DFT results

With transition-state theory on optB88-vdW//r2SCAN+rVV10, we obtain for (diisopropylamino)silane adsorbed on a-Si$_{3}$N$_{4}$ surface bearing 4.3 NH$_{2}$ groups and 4.3 NH groups per nm² (in-plane cell area 1.16 nm², pressure of the gas 10 Pa) (remark: not checked against measurements; one patch of a glass that a learned potential made; the slab has a lower form) a log10 of the equilibrium fractional coverage by the intact molecule, ignoring reactions (250 °C) of -6.7. Calculations on 3-hexyne adsorbed on methyl-terminated amorphous SiO$_{2}$ with residual OH (2.8 Si-CH$_{3}$ and 1.4 OH per nm²), a model of SiOCH (in-plane cell area 1.45 nm², pressure of the gas 10 Pa) with transition-state theory on r2SCAN+rVV10 (remark: not checked against measurements; one patch of a glass that a learned potential made; the slab may have a lower form) yield a log10 of the equilibrium fractional coverage by the intact molecule, ignoring reactions (250 °C) of -5.9.